DFT results

- Sc3SiB4 in P-6m2: r²SCAN bulk modulus 154 GPa